Calculated properties

| crystal | space group | case | theory | remark | calculated band gap E_g [eV] |
|---|---|---|---|---|---|
| SnGeSiO₆ | P2, #3 | - | HSE06@PBE | - | 4.6 |
| Sn₃Ge₃Si₆N₁₆ | P1, #1 | (010) biaxial strain, ε_∥ = -2.25%, ε_⊥ = 0 | HSE06@PBE | - | 4.4 |
| Y₄MgZnS₈ (yttrium magnesium zinc sulfide) | F-43m, #216 | uniaxial [111] strain of +1.5%, laterally clamped | PBEsol | - | 1.0 |
| Mg₃ZnO₄ (magnesium zinc oxide) | Pm-3m, #221 | +0.75% [001]/[110] shear strain | PBEsol | - | 2.2 |
| CoPd6Si | P4/mmm | - | PBEsol | - | 0.0 |
| Sc₂In₂SeTe₅ | - | sheet | PW91 | - | 0.3 |
| potassium yttrium tetrafluoride | R-3m, #166 | +3% [0001]/[1-100] shear strain | HSE06@PBE | - | 9.2 |
| SiSn | Cm, #8 | +2% (001) biaxial strain | PBEsol | - | 0.0 |
| K₃S₂O | P3, #143 | +1.6% (0001) biaxial strain | PBE0@PBE | - | 3.5 |
| HfGeO4 | P-421m | - | PBE | - | 2.5 |
| HgSnSeTe | P-6m2, #187 | - | PBE0 | doubtful: the run may have ended in a false, metastable or unconverged electronic or spin state | 0.6 |
| Nb₃WO₈ (niobium tungsten oxide) | Cmmm, #65 | 12 GPa | PBEsol | - | 0.0 |